- Al<sub>3</sub>O<sub>3</sub>N glass, reaction Al-N + H2O → Al-OH + H-N of one molecule with one Al-N bond, lowest obtained in a survey of bonds of the same type: r2SCAN on r2SCAN+rVV10 geometries (remark: barely checked against measurements; a learned potential made the glass; probably about 0.2 eV too low, to judge by coupled cluster on molecules; the search is unsure in glasses with a metal; the molecule may have easier ways to react) transition-state energy (relative to the free gas and the empty glass) 0.54 eV
- methylated amorphous SiO2 (a model of SiOCH), with 2.8 Si-CH3 and 1.4 OH per nm², reaction O-[C3H9Si]* + TaCl5 → O-TaCl4* + [C3H9Si]Cl at a full inhibitor layer of (dimethylamino)trimethylsilane (bound by SiMe3(NMe2) + H* → SiC3H9* + C2H7N; 0.7 per nm²), 1.45 nm² cell: optB88-vdW//r2SCAN+rVV10 (remark: not checked against measurements; one patch of a glass that a learned potential made; the slab may have a lower form) transition-state energy (relative to the separated reactants) 1.01 eV, activation barrier (from the adsorbed state) 1.72 eV, reaction energy (from the separated reactants to the adsorbed products) -0.85 eV, reaction energy (from the separated reactants to the separated products) -0.15 eV
- bare ruthenium(0001), reaction Ru(tmm)(CO)3 → C7H5O3Ru* + H* (by C-H scission; Ru(tmm)(CO)3 = tricarbonyl(trimethylenemethane)ruthenium) at a full inhibitor layer of benzaldehyde (bound by benzaldehyde → C7H5O* + ½ H2; 2.5 per nm²), cell footprint 1.57 nm²: rev-vdW-DF2//r2SCAN+rVV10 (remark: not checked against measurements; the inhibitors move aside, over an unknown barrier) transition-state energy (relative to the separated reactants) 1.57 eV, activation barrier (from the adsorbed state) 2.18 eV, shift of the transition-state energy by the inhibitor (inhibited less uninhibited surface, each at its best site) 4.60 eV, reaction energy (from the separated reactants to the adsorbed products) 0.96 eV
- amorphous TiO2 with 4.1 OH per nm², reaction O-H* + TiCl4 → O-TiCl3* + HCl at a full inhibitor layer of butanethiol (bound by BuSH + OH* → C4H9S* + H2O; 2.7 per nm²), less one molecule per cell,, 1.46 nm² cell: optB88-vdW//r2SCAN+rVV10 (remark: not checked against measurements; a higher saddle may lie on the way; an unconfirmed saddle; one patch of a glass that a learned potential made) transition-state energy (relative to the separated reactants) -0.65 eV, activation barrier (from the adsorbed state) 0.80 eV, shift of the transition-state energy by the inhibitor (inhibited less uninhibited surface, each at its best site) 0.35 eV
- amorphous Al2O3 with 7.2 OH per nm², reaction O-H* + HfCl4 → O-HfCl3* + HCl at a full inhibitor layer of acetic acid (bound by AcOH + OH* → C2H3O2* + H2O; 5.4 per nm²), less one molecule per cell,, 1.11 nm² cell: optB88-vdW//r2SCAN+rVV10 (remark: not checked against measurements; one patch of a glass that a learned potential made; the reference layer relaxed to a lower form; the slab has a lower form) transition-state energy (relative to the separated reactants) 0.16 eV, activation barrier (from the adsorbed state) 1.85 eV, shift of the transition-state energy by the inhibitor (inhibited less uninhibited surface, each at its best site) 1.68 eV, reaction energy (from the separated reactants to the separated products) -0.41 eV
- W native oxide, modeled as a-WO<sub>3</sub> with 4.1 OH/nm², reaction O-H* + Hf(NMe2)4 → O-Hf(NMe2)3* + HNMe2 (Hf(NMe2)4 = tetrakis(dimethylamido)hafnium) at a full inhibitor layer of acetic acid (bound by AcOH + OH* → C2H3O2* + H2O; 3.4 per nm²), less one molecule per cell,, cell footprint 1.46 nm²: HSE06-D3(BJ)//r2SCAN+rVV10 (remark: not checked against measurements; from a constrained structure, not a true saddle; its electronic state is in doubt; may be too low, as electrons probably enter the slab's coarsely sampled conduction band; one patch of a glass that a learned potential made; the constraint may raise the top) transition-state energy (relative to the separated reactants) -0.36 eV, activation barrier (from the adsorbed state) 1.09 eV, shift of the transition-state energy by the inhibitor (inhibited less uninhibited surface, each at its best site) 0.89 eV
- bare tungsten(110), reaction Hf(NMe2)4 → C8H23HfN4* + H* (by C-H scission; Hf(NMe2)4 = tetrakis(dimethylamido)hafnium) at a full inhibitor layer of hexamethyldisilazane (bound by SiMe3(NHSiMe3) → Si2C6H18N* + ½ H2; 2.0 per nm²), cell footprint 1.48 nm²: optB88-vdW//r2SCAN+rVV10 (remark: not checked against measurements; an unconfirmed saddle; the inhibitors move aside, over an unknown barrier) transition-state energy (relative to the separated reactants) 0.44 eV, activation barrier (from the adsorbed state) 1.23 eV, shift of the transition-state energy by the inhibitor (inhibited less uninhibited surface, each at its best site) 3.36 eV
- bare cobalt(0001), reaction MoO2Br2 → MoOBr2* + O*, cell footprint 0.84 nm²: RPBE//r2SCAN+rVV10 (remark: r2SCAN+rVV10 missed its lab check on barriers; from a constrained structure, not a true saddle) transition-state energy (relative to the separated reactants) 0.05 eV
- amorphous Si<sub>30</sub>B<sub>8</sub>O<sub>72</sub> (borosilicate glass, 4 B : 15 Si), reaction B-O + HF → B-F + H-O of one molecule with one B-O bond, avg. over 3 typical bond sites: PBE0-D3(BJ) on r2SCAN+rVV10 geometries (remark: barely checked against measurements; the glass is a bond-switching model; probably about 0.2 eV too low, to judge by coupled cluster on molecules; at some sites the attacked bond doesn't fully break) transition-state energy (relative to the free gas and the empty glass) 0.79 eV, activation barrier (from the molecule's lowest state beside the bond) 1.13 eV
- amorphous MoO<sub>3</sub> surface bearing 4.1 OH groups per square nanometer, a model of the native oxide on Mo metal, reaction [C2H3O2]* + Ru(tmm)(CO)3 → [C2H3O2]Ru(tmm)(CO)2* + CO (Ru(tmm)(CO)3 = tricarbonyl(trimethylenemethane)ruthenium) at a full inhibitor layer of acetic acid (bound by AcOH + OH* → C2H3O2* + H2O; 4.1 per nm²), less one molecule per cell,, cell footprint 1.46 nm²: rev-vdW-DF2//r2SCAN+rVV10 (remark: not checked against measurements; a structure isn't fully relaxed; an unconfirmed saddle; one patch of a glass that a learned potential made; the reference layer relaxed to a lower form) transition-state energy (relative to the separated reactants) 1.35 eV, activation barrier (from the adsorbed state) 1.82 eV
- hydrogenated amorphous silicon carbonitride (SiCN:H) with 39% H (modelled as Si36N22C28H54), reaction Si-C + NH3 → Si-NH2 + H-C of one molecule with one Si-C bond, mean over 3 typical bonds: PBE0-D3(BJ) on r2SCAN+rVV10 geometries (remark: barely checked against measurements; the glass is a bond-switching model; probably about 0.2 eV too low, to judge by coupled cluster on molecules) transition-state energy (relative to the free gas and the empty glass) 2.91 eV, activation barrier (from the molecule's lowest state beside the bond) 3.13 eV
- amorphous silicon nitride with 20 at.% incorporated H (SiN:H, simulated as Si<sub>44</sub>N<sub>62</sub>H<sub>26</sub>), reaction Si-N + H2S → Si-SH + H-N of one molecule with one Si-N bond, one representative bond, d(Si–N) = 1.75 Å, forming ∠Si–N–Si = 112° and 124°, attacked Si bound to 4 N, leaving N to 3 Si: r2SCAN on r2SCAN+rVV10 geometries (remark: barely checked against measurements; the glass is a bond-switching model; other bonds change too; probably about 0.2 eV too low, to judge by coupled cluster on molecules; the attacked bond doesn't fully break) transition-state energy (relative to the free gas and the empty glass) 6.34 eV, activation barrier (from the molecule's lowest state beside the bond) 5.12 eV
- bare C54-TiSi2(001), reaction Ru(tmm)(CO)3 → Ru(tmm)(CO)2* + CO* (Ru(tmm)(CO)3 = tricarbonyl(trimethylenemethane)ruthenium) at a full inhibitor layer of butanethiol (bound by BuSH → C4H9S* + H*; 5.1 per nm²), less one molecule per cell,, 1.57 nm² cell: r2SCAN+rVV10 (remark: not checked against measurements; from a constrained structure, not a true saddle; the slab has a lower form) transition-state energy (relative to the separated reactants) 0.89 eV, activation barrier (from the adsorbed state) 1.37 eV, shift of the transition-state energy by the inhibitor (inhibited less uninhibited surface, each at its best site) 3.28 eV
- a-HfO<sub>2</sub> with a surface OH coverage of 6.7 per nm², reaction O-H* + HfCp(NMe2)3 → O-Hf(C5H5)(NMe2)2* + HNMe2 (HfCp(NMe2)3 = (cyclopentadienyl)tris(dimethylamido)hafnium) at a full inhibitor layer of pyrrole (bound by pyrrole + OH* → C4H4N* + H2O; 3.3 per nm²), cell footprint 1.19 nm²: rev-vdW-DF2//r2SCAN+rVV10 (remark: not checked against measurements; one patch of a glass that a learned potential made) transition-state energy (relative to the separated reactants) 0.67 eV, activation barrier (from the adsorbed state) 1.54 eV, shift of the transition-state energy by the inhibitor (inhibited less uninhibited surface, each at its best site) 2.07 eV
- Cu2O(100) with 5.6 bridging OH per nm² (a model of copper's native oxide), reaction O-H* + HfCl4 → O-HfCl3* + HCl at a full inhibitor layer of bis(dimethylamino)dimethylsilane (bound by SiMe2(NMe2)2 + H* → SiC4H12N* + C2H7N; 1.4 per nm²), 1.43 nm² cell: rev-vdW-DF2//r2SCAN+rVV10 (remark: not checked against measurements) transition-state energy (relative to the separated reactants) -0.16 eV, activation barrier (from the adsorbed state) 1.05 eV, shift of the transition-state energy by the inhibitor (inhibited less uninhibited surface, each at its best site) 0.36 eV, reaction energy (from the separated reactants to the adsorbed products) -0.39 eV, reaction energy (from the separated reactants to the separated products) -0.28 eV
- bare TiN(100) slab, reaction [C4H9S]* + Ru(dmbd)(CO)3 → [C4H9S]Ru(dmbd)(CO)2* + CO (Ru(dmbd)(CO)3 = tricarbonyl(2,3-dimethylbutadiene)ruthenium) at a full inhibitor layer of butanethiol (bound by BuSH → C4H9S* + ½ H2; 5.6 per nm²), cell footprint 1.78 nm²: rev-vdW-DF2//r2SCAN+rVV10 (remark: not checked against measurements; from a constrained structure, not a true saddle; the reference layer relaxed to a lower form) transition-state energy (relative to the separated reactants) 5.13 eV